Simulation summary

MgZr8 (I4/mmm) | DFT (r2SCAN) | compression modulus: 81 GPa
CaY4Hg2Te2 (Cmce) | r2SCAN+rVV10 | compression modulus: 60 GPa
LiY3Te4 (I4/mmm) | r2SCAN+rVV10 | compression modulus: 58 GPa
Hg2Mn3O8 (C2/m) | r2SCAN+U | compression modulus: 145 GPa
Rb2BaO2 (P21/c) | r2SCAN+rVV10 | compression modulus: 25 GPa
Sr2Mn2CuAs2O2 (I-4m2) | DFT (r2SCAN) | compression modulus: 79 GPa
Mn3AlC (Pm-3m) | DFT (r2SCAN) | compression modulus: 117 GPa
Th2Zn17-type Y2Fe17 | DFT (r2SCAN) | compression modulus: 138 GPa